- clean (0001) facet of Ru, bis(ethylcyclopentadienyl)ruthenium adsorbed on a full inhibitor layer of C6H6 (bound by C6H6 → C6H6*; 2.5 per nm²), less one molecule per cell,, 1.57 nm² cell: r²SCAN+rVV10 shortest H–Ru distance between the molecule and the surface (H in the molecule, Ru in the surface) 2.37 Å, precursor Ru height relative to the top of the undisturbed layer (highest heavy atom) 3.0 Å, total Bader charge of the adsorbed molecule -0.03 e
- bare RuO2(110), H2 adsorbed, 1.18 nm² cell: r²SCAN+rVV10 (remark: r2SCAN+rVV10's magnetism here may be an artefact) shortest H–Ru distance between the molecule and the surface (H in the molecule, Ru in the surface) 1.93 Å, relative lengthening of the adsorbate's most stretched H-H bond on adsorption 6 %, total Bader charge of the adsorbed molecule 0.06 e
- TiN(111), with a full layer of O in the places of the next N, and H on one O in three, carrying the product of O-H* + RuO4 → O* and (RuO4·H)*, H2 adsorbed, 0.93 nm² cell: r²SCAN+rVV10 (remark: a structure isn't fully relaxed; includes a rearrangement of the surface; the adsorbed molecule has a nearly broken bond; the reference surface relaxed to a lower form) shortest H–Ru distance between the molecule and the surface (H in the molecule, Ru in the surface) 1.65 Å, relative lengthening of the adsorbate's most stretched H-H bond on adsorption 28 %, total Bader charge of the adsorbed molecule -0.02 e